Simulation summary

PBEsol run on cubic RbCdF₃, applied [001]–[110] shear of +1.5% finished: electron effective mass = 0.42 m_0
PBEsol run on NbMo₂ReS₈, sheet finished: electron effective mass = 0.65 m_0
rev-vdW-DF2 run on Ge2SSe [Pmn21] finished: electron effective mass = 0.28 m_0
PBEsol run on In2O3 [R-3] finished: electron effective mass = 0.18 m_0 [lab value: In2O3 (Ia-3): electron mass = 0.3 m_e (density-of-states)]
PBE run on SnC [P6₃mc] finished: electron effective mass = 0.07 m_0
GFN1-xTB (tight binding) run on GeSi₅N₈ [Pm] finished: electron effective mass = 0.88 m_0
PBEsol run on BaK2S2 [P-3m1] finished: electron effective mass = 0.32 m_0
LDA run on BiCuSO [P4/nmm], in the unit cell of BiCuSeO (remark: doubtful: the gap is so narrow that the bands may be inverted) finished: electron effective mass = 0.16 m_0
WC run on HfZrSn₂Se₈, sheet, in the unit cell of HfZrSn₂S₈ finished: electron effective mass = 0.43 m_0
PBEsol run on GeSn₃Si₂N₈ [C2], biaxial ε∥ = +1.5%, (001) plane finished: electron effective mass = 0.20 m_0
PBEsol run on TiSiC₂ [P6₃mc] finished: electron effective mass = 0.35 m_0
r²SCAN run on ScAlO3 [C2/c], at 4 GPa finished: electron effective mass = 2.50 m_0
PBEsol run on Cs3BrI2 [I4/mmm] finished: electron effective mass = 0.35 m_0
SCAN run on HfSnO₄ [P-4m2] finished: electron effective mass = 0.31 m_0
PBE run on Li₂TaNbO₆ [R3], +2.4% biaxial strain parallel to (0001), zero out-of-plane strain (remark: doubtful) finished: electron effective mass = 2.92 m_0
optB86b-vdW run on HfZr₂O₆ [P-3m1], external pressure of 8 GPa finished: electron effective mass = 0.86 m_0
PBE+D3(BJ) run on BiInSe2Te [R3m] (remark: doubtful) finished: electron effective mass = 0.20 m_0
PBEsol run on LiNbO₃ [Pna2₁], biaxial ε∥ = +1.2%, (001) plane finished: electron effective mass = 0.76 m_0
PBE run on TlAg2AsO4 [I-42m] finished: electron effective mass = 0.58 m_0
PBE run on MgNb₂O₆ [P-42₁m] (remark: doubtful) finished: electron effective mass = 1.35 m_0
PBE+D3(BJ) run on Li₂H₂OS [Pm] (remark: doubtful) finished: electron effective mass = 0.78 m_0
revPBE+D3(BJ) run on NaBr [Fm-3m], in the unit cell of AgBr finished: electron effective mass = 0.31 m_0
r²SCAN run on HfNbNO3 [P21], -1.5% biaxial strain in the (001) plane, other dimensions held (remark: doubtful) finished: electron effective mass = 2.11 m_0
LDA run on K4Cl3Br [Pmmm], +1.2% biaxial strain in the (010) plane finished: electron effective mass = 0.35 m_0